When an In atom (bonded to 6 O; to 5 O without the defect; 3.56 Å from the defect) at interstitial H (charge -1; as a hydroxyl; nearest metals In at 2.6 Å, Ga at 2.7 Å, In at 2.8 Å, Ga at 2.8 Å and In at 2.8 Å) in amorphous 2:2:1 indium-gallium-zinc oxide is calculated with r²SCAN (remark: such values missed their lab check, which had only other elements; a learned potential made the glass; metals trap two of the electrons, and in HSE06 such forms are almost never as stable as charge +1; includes a lasting rearrangement of the glass; the sign means little, as η is near 1), the ¹¹⁵In quadrupole coupling C_Q (eQV_zz/h) is -157 MHz and the EFG tensor asymmetry is 0.90. When an O atom (bonded to 2 In and 1 Ga; 2.87 Å from the defect) at an O vacancy with two H 3.5 and 4.1 Å away (charge 0; as two H on metals; the missing O was bonded to 1 In and 2 Ga; the metals nearest to the vacant site are Ga at 2.0 Å, In at 2.0 Å, Ga at 2.3 Å, In at 3.0 Å and In at 3.5 Å) in In-Ga-O in the amorphous phase (In:Ga at. ratio 1:2) is calculated with r²SCAN (remark: such values missed their lab check; a learned potential made the glass), the ¹⁷O C_Q is 5.39 MHz and the EFG tensor asymmetry is 0.71. We ran r²SCAN+rVV10 on the reaction Ga-O + H2 → Ga-H + H-O of one molecule with one Ga-O bond in Ga2O3 glass (at the saddle point for breaking one 1.79 Å bond between the attacked Ga (bonded to 4 O) and the leaving O (bonded to 2 Ga, bond angle 103°), selected for its low transition state) (remark: a learned potential made the glass; other bonds change too; reducing the cations instead may be far more favourable) and found that its Bader charge on the attacked Ga atom is 1.93 e, its q_Bader(leaving O) is -1.27 e, its QTAIM charge of the molecule's attacking H atom is -0.26 e and its net atomic charge of the transferred H from Bader analysis is 0.28 e. We ran LDA on PBEsol geometries on Hf randomly substituted for Ta in Ta in Im-3m (concentration of 3.0 per 100 host sites) and found that its Fermi-level DOS per atom is 1.3 states/(eV atom). When an Al atom (bonded to 3 C, and to N of the surface) of intact adsorbed AlEt3 on Si(100)-(2×1) with every dimer capped by one NH2 and one H, the NH2 groups aligned on one side of the row (surface coverage 0.85 nm⁻²) is calculated with r²SCAN on r²SCAN+rVV10 geometries, the Bader effective charge of aluminum in the ground state is 2.29 e, the q_Bader(Al) with the core hole (hole charge included) is 2.33 e and the Bader electron gain ΔN of the adsorbate in response to core ionization (overestimates the transferred charge) is 0.18. We ran rev-vdW-DF2 on the reaction Co(CH2CHCH2)(CO)3* → Co(CO)3* + CH2CHCH2* on Co/Si-terminated CoSi(100) precovered with 6.4 Cl per nm² (A = 1.56 nm²) (remark: this method missed its lab check on clean surfaces' barriers; the surface itself rearranges; the layer rearranges into a higher form than its reference, and a lower one may exist; only an estimate, as no saddle converged) and found that its activation barrier relative to the adsorbed reactant is 1.73 eV, its energy of the activated complex relative to the reactant in the gas phase is 1.09 eV and its transition-state destabilisation relative to the clean surface, both energies referenced to the gas (positive = less stable) is 1.93 eV. We ran HSE06 ΔSCF on r²SCAN+rVV10 geometries on a surface N atom (bonded to 3 Al, and to Mg of the adsorbate; 1.7 Å below the adsorbate-free surface's top heavy atom) beside the adsorbed product of the step N-H* + MgCp2 → N-Mg(C5H5)* + CpH on (10-10) surface of AlN with one NH2 group bound to each outermost aluminum atom and one hydrogen atom to each outermost nitrogen atom (surface coverage 1.08 nm⁻²) (remark: its lab check passed, but had no case like this; the product may have lower forms) and found that its N 1s BE (vs. E_vac of the adsorbate-free surface, one-point calibration to experiment) is 400.60 eV and its EB(N 1s) − EB(substrate N 1s) is -0.33 eV. When a C atom (bonded to 2 O and C, and to O of the surface) of intact adsorbed CF3COOH on hydroxylated m-ZrO2(-111) slab with 4.5 bridge-bonded OH per nm² of surface (surface coverage 0.75 nm⁻²) is calculated with HSE06 ΔSCF on r²SCAN+rVV10 geometries (remark: not checked against measurements; at best metastable, as a reacted form is lower; a bond of the surface opens), the C 1s CLS vs. the C site with 2 O and one C as bonded neighbors in gas-phase CF3COOH is -2.31 eV. We ran PBEsol on Zn diffusion in bulk Cu (remark: the same calculation in r2SCAN missed its lab check) and found that its energy barrier for migration of the pair formed by Zn on a Cu site and a Cu vacancy is 0.82 eV. We ran DD-RSH-CAM on a C_Al center in Al8SbAs7 in F-43m (ordered alloy, 16e Wyckoff site, mixed As3Sb1 coordination shell, average bond length 2.49 Å) (remark: this method missed its lab check on levels) and found that its emission linewidth at 300 K for hole capture by the 0 charge state is 0.22 eV. We ran r²SCAN on HSE06 geometries on the Cl_O-Ge_Al associate in α-Al2O3 (charge +1, spin 1/2, about C1 symmetry, nucleus: O with 3 Al at 1.85 to 2.01 Å and 1 Ge at 2.18 Å, 2.18 Å from the atom with the most spin) (remark: this charge is never the stable one; in a test radical the isotropic part was over 25% off the all-electron value) and found that its isotropic ¹⁷O hyperfine constant A_iso is -55.5 MHz and its uniaxial hyperfine constant b of the oxygen-17 nucleus (A∥ = a + 2b) is -12.2 MHz. When an Au_Si center in zinc blende SiGe (an ordered alloy, charge 0, spin 1/2, about Cs symmetry, nucleus: Ge with 3 Si at 2.38 to 2.41 Å and 1 Au at 2.51 Å, with the most spin, mean of 2 alike) is calculated with DD-PBE0 on HSE06 geometries (remark: not the lowest state that a search found; the ground state is unsure; sensitive to the k-mesh; rough, as it's sensitive to the k-mesh; the isotropic part lacks core polarization), the a_iso(⁷³Ge) is -30.8 MHz and the b(⁷³Ge) (hyperfine tensor with A∥ = a + 2b) is -8.57 MHz. When a shorted capacitor of wurtzite GaN (0001) between SrO-ended SrVO3(001) electrodes (8 cation planes thick, cubic perovskite SrVO3 strained to fit the film, abrupt single-domain model) is calculated with LDA on r²SCAN+rVV10 geometries (remark: the same calculation in HSE06 missed its lab check; an electrode reconstructed; sensitive to spin; carriers spilled into the film in r2SCAN+rVV10, so barriers and fields reflect a pinned band edge, not the interface; in GaN, electron barriers came out too high and hole barriers too low), the n-type SBH (polarization away from the interface) is 2.25 eV, the electron Schottky barrier height with polarization pointing toward the interface is -0.51 eV, the hole injection barrier at the electrode from which the polarization points away is -0.30 eV and the hole Schottky barrier height with polarization pointing toward the interface is 2.46 eV. When the 13 O atoms (those within 4 Å of the defect) at an O vacancy holding one H (charge -1; as H on metal; the missing O was bonded to 1 In and 2 Ga; nearest metals Ga at 1.8 Å, Ga at 2.0 Å, In at 2.4 Å, Ga at 2.8 Å and In at 3.1 Å) in In-Ga-O in the amorphous phase (In:Ga at. ratio 2:1) is calculated with r²SCAN (remark: not checked against measurements; a learned potential made the glass; it may ionize in a larger cell; metals trap two of the electrons, and in HSE06 such forms are almost never as stable as charge +1; without the cell's charged background, about 0.2 eV higher per unit of positive charge), the mean O 1s ΔBE (initial state, same atoms, defective minus defect-free) is -0.12 eV. We ran DD-PBE0 on HSE06 geometries on the C_O-La_Hf associate in HfZrO4 in Pc (polar orthorhombic phase, Hf and Zr in alternate (001) planes, charge 0, spin 1/2, on the O site with 2 Hf and 2 Zr at a mean 2.19 Å, about C1 symmetry, nucleus: Hf with 6 O at 2.00 to 2.30 Å and 1 C at 2.17 Å, 2.17 Å from the atom with the most spin) (remark: this charge is never the stable one; the isotropic part lacks core polarization) and found that its isotropic hyperfine coupling constant of ¹⁷⁷Hf is 3.63 MHz and its axial part (A∥ − A_iso)/2 of the ¹⁷⁷Hf hyperfine tensor is 2.06 MHz. When gaseous TiCl4(NH3) (name: amminetetrachlorotitanium) is calculated with G0W0@ωB97X-D3(BJ)//ωB97X-D3(BJ) (remark: not checked against measurements), the electron binding energy of occupied level 7, numbered downward from the highest with degenerate levels taken together is 13.0 eV, the electron binding energy of occupied level 8, numbered downward from the highest with degenerate levels taken together is 13.3 eV, the electron binding energy of occupied level 9, numbered downward from the highest with degenerate levels taken together is 14.5 eV, the electron binding energy of occupied level 10, numbered downward from the highest with degenerate levels taken together is 18.5 eV, the electron binding energy of occupied level 11, numbered downward from the highest with degenerate levels taken together is 24.5 eV and the electron binding energy of occupied level 12, numbered downward from the highest with degenerate levels taken together is 25.0 eV.